First-principles data

Compound; Space group; Method; Computed band-gap energy [eV]
Cs3ZnInSn3; P21/m, no. 11; HSE; 0.70